DFT results

Si(100)-(2×1), with one H on each dimer atom, etch step H2O2(g) → OH (on the site's neighbour Si) + OH (on the site's own Si), with the surface's Si-Si parted (the first reaction of H2O2 near the Si-O back bond of (*O)2(*SiH)SiH; O inserted in two of its back bonds), 1.18 nm² cell by HSE06-D3(BJ)//r2SCAN+rVV10 (remark: its k-points omit Γ, so the gap may be too wide) -> computed electronic gap of the starting thin slab model, counting surface states 2.23 eV, E_HOMO − E_vac of the slab before reaction -5.53 eV, vacuum-referenced lowest unoccupied eigenvalue of the slab prior to the step -3.29 eV, computed energy gap Eg of the thin slab with its surface states at the transition state 1.35 eV, computed energy gap Eg of the thin slab with its surface states after reaction, before product desorption 2.24 eV